DFT results

- Sn4Ge2Se3Te3 in P2/m: GGA-PBEsol E_form -0.34 eV per atom
- W2PtAl3 intermetallic in #166: PBEsol+SOC E_form -0.27 eV per atom
- barium lanthanum germanide (BaLaGe2) in #63: WC (remark: doubtful: it includes the strain energy of another functional's geometry) E_form -0.81 eV per atom
- AgInGa5 intermetallic in #123: HSE E_form 0.07 eV per atom
- FeCo5Al2 intermetallic in #139: r²SCAN E_form -0.31 eV per atom
- Mg5Y intermetallic in #191: GGA-PBEsol E_form 0.02 eV per atom
- GeS3 in P21/m: DFT-LDA (remark: doubtful: it includes the strain energy of another functional's geometry) E_form -0.21 eV per atom
- tetragonal Cu2CdGeSe4: MACE-MPA-0 (machine-learned potential) E_form -0.35 eV per atom
- Mg2Cu intermetallic in #123: RPA@r2SCAN E_form 0.05 eV per atom [lab value: Mg2Cu (Fddd): formation enthalpy = -6.95 kcal/mol (298 K)]
- Al7AsSb6 in I-4m2: GGA-PBEsol E_form -0.15 eV per atom
- Ti2Si2MoC5 in #156, P3m1-type order, 12% pairs of dissimilar atoms: PET-MAD-S 1.6 (machine-learned potential) E_form -0.09 eV per atom
- Hf7TiC2N2 in #25: r²SCAN E_form -1.09 eV per atom